First-principles data

| Crystal | Space group | System | Method | d_max from Al to its first coordination shell [Å] | out-of-plane strain normal to (010) [%] |
|---|---|---|---|---|---|
| Al2GaInO6 | Cm, monoclinic | -1.5% biaxial strain in the (010) plane | DFT-PBEsol | 2.036 | 0.971 |